Computed values

When Al(CH3)ClF/RuAl(110) with mixed Al/Ru termination is calculated with detailed balance with unit sticking on RPBE//rev-vdW-DF2 (remark: the same calculation in rev-vdW-DF2 missed its lab check on binding energies), the log10 of the thermal desorption rate constant k_des in s⁻¹ at 200 °C is 7.5, the log10 of the thermal desorption rate constant k_des in s⁻¹ at 300 °C is 9.2 and the log10 of the thermal desorption rate constant k_des in s⁻¹ at 400 °C is 10.4.
We ran detailed balance with unit sticking on rev-vdW-DF2 on Al(N(CH3)2)2(iPr-amd) adsorbed on Al-terminated Ni2Al3(10-11) (iPr-amd: N,N'-diisopropylacetamidinate) (remark: this method missed its lab check on binding energies) and found that its log10 of the thermal desorption rate constant k_des in s⁻¹ at 200 °C is -3.2, its log10 of the thermal desorption rate constant k_des in s⁻¹ at 300 °C is 1.3 and its log10 of the thermal desorption rate constant k_des in s⁻¹ at 400 °C is 4.4.